Simulation summary

When Li8Be4SnGe3 (P-43m) is calculated with LDA, the cell volume per atom is 12 Å³ per atom.